First-principles data

Within harmonic transition-state theory on RPBE//rev-vdW-DF2, the reaction MoO2Cl2* + Al* → MoO2Cl* + AlCl* on Mo(110) precovered with 14.3 Al per nm² (cell cross-section 1.12 nm^2) (remark: it may split as it lands; the barrier may be too low, as DFT didn't follow the whole path; may be too fast, as any rise to the separated fragments isn't counted) is found to have a log10(kf/s⁻¹) at 200 °C, per site at unit coverages of 5.5, a log10(kf/s⁻¹) at 300 °C, per site at unit coverages of 6.8 and a log10(kf/s⁻¹) at 400 °C, per site at unit coverages of 7.7.
Within harmonic transition-state theory on optB88-vdW//rev-vdW-DF2, the decomposition of CO* into C* and O* over Rh(211) with a pre-existing adlayer of 9.4 CO/nm² (cell cross-section 1.07 nm^2) (remark: the same calculation in rev-vdW-DF2 missed its lab check on clean surfaces' barriers; the barrier may be too high, as the path starts above the reactants' lowest state) is found to have a log10(k1/s⁻¹), forward step, T = 200 °C of -15.5, a log10(k1/s⁻¹), forward step, T = 300 °C of -10.6, a log10(k1/s⁻¹), forward step, T = 400 °C of -7.1, a 300 °C reverse rate constant per site at unit coverages, log10(k/s⁻¹) of 0.1 and a log10 of the reactive sticking coefficient at 300 °C, neglecting site blocking by the layer of -14.3.
the dissociation of adsorbed Ir(EtCp)(cyclo[CCH2CH2CHCHCH2CH2CH]) into adsorbed Ir(EtCp) and adsorbed cyclo[CCH2CH2CHCHCH2CH2CH] on iridium(111) was studied in harmonic transition-state theory on optB88-vdW//rev-vdW-DF2 (remark: the same calculation in rev-vdW-DF2 missed its lab check on barriers; an adsorbate's ring lies on the surface, and has nearly left its metal; no saddle was found on the path), where its log10(k1/s⁻¹), forward step, T = 200 °C equals 0.7, its log10(k1/s⁻¹), forward step, T = 300 °C equals 3.1 and its log10(k1/s⁻¹), forward step, T = 400 °C equals 4.9.